First-principles data

Compound	Symmetry	System	Theory	Remark	Result
ordered SnSe0.5Te0.5	R-3m	uniaxially strained by +3% along [1-100]	DFT (LDA)	-	energy relative to the unstrained cell 4.915 meV/atom; uniaxial stress, positive in tension 1.861 GPa
Ti2CuAl	P4/mmm	under +3.6% shear between [001] and [110]	SevenNet-0 (machine-learned potential)	-	energy relative to the unstrained cell 2.982 meV/atom; shear stress 1.761 GPa
YAlSe3	R32	-2% biaxial strain in the (0001) plane	DFT-PBEsol	-	energy relative to the unstrained cell 6.494 meV/atom; mean in-plane stress, positive in tension -2.146 GPa
Pb2SSe	P4/mmm	+2.4% biaxial strain in the (001) plane	DFT-PBE	-	energy relative to the unstrained cell 11.86 meV/atom; mean in-plane stress, positive in tension 2.635 GPa
LaIn2Sn	P4/mmm	ε_biax = +0.5% in the (110) plane	MACE-MPA-0 (machine-learned potential)	-	energy relative to the unstrained cell 0.399 meV/atom; mean in-plane stress, positive in tension 0.462 GPa
cubic GaAs	-	uniaxially strained by +2% along [110]	RPBE	-	energy relative to the unstrained cell 4.351 meV/atom; uniaxial stress, positive in tension 1.849 GPa
CsO	Immm	ε_biax = -1% in the (100) plane	DFT-PBEsol	-	energy relative to the unstrained cell 0.960 meV/atom; mean in-plane stress, positive in tension -0.488 GPa
TaNb4N5	Amm2	+2.4% biaxial strain in the (010) plane	MACE-MPA-0 (machine-learned potential)	-	energy relative to the unstrained cell 28.03 meV/atom; mean in-plane stress, positive in tension 16.50 GPa
T2-MgAl2C2	-	ε_biax = -2.4% in the (11-20) plane	DFT (LDA)	-	energy relative to the unstrained cell 13.42 meV/atom; mean in-plane stress, positive in tension -8.236 GPa
Sc4Al3N7	R-3m	ε_biax = -2% in the (0001) plane	MACE-MPA-0+D3(BJ) (machine-learned potential)	-	energy relative to the unstrained cell 14.13 meV/atom; mean in-plane stress, positive in tension -11.74 GPa
SrPbTi2O6	Imm2	+3% uniaxial deformation along [001], cell otherwise fixed	DFT-HSE06	doubtful: it includes the strain energy of another functional's geometry	energy relative to the unstrained cell 9.646 meV/atom
Al2S3	R-3c	(0001)-plane biaxial strain: +3%, cell clamped out of plane	DFT-PBE	-	energy relative to the unstrained cell 21.73 meV/atom; mean in-plane stress, positive in tension 6.264 GPa